DFT results

Formula & Space group & System & Functional & Result \\
\hline
As$_3$CsMg$_2$Pb$_2$ & Pmmm & - & LDA & electronic density of states near the Fermi level (within about 0.2 eV) 0.124 states/eV per atom \\
V3Mo2 & R-3m & +1.5% uniaxial strain along [11-20] & r2SCAN & mean transverse strain ε$_{trans}$ -0.586 % \\
ClF$_6$Li & R-3 & - & DD-r²SCANH & E$_{onset}$ (α = 10 μm⁻¹) 6.825 eV; R(589 nm) 6.183 %; 589 nm refractive index 1.662; extinction coefficient at 589 nm 0.000; 193 nm refractive index 2.260; extinction coefficient at 193 nm 0.000 \\
LuCrRh₆ & P4/mmm, tetragonal & - & r2SCAN & volumetric mass density 12.16 g/cm3; nearest-neighbor distance averaged over all atoms 2.639 Å; cell parameter a 3.851 Å; length of lattice vector c 7.773 Å; ⟨d⟩ from the Lu site to its 12 NNs 2.818 Å \\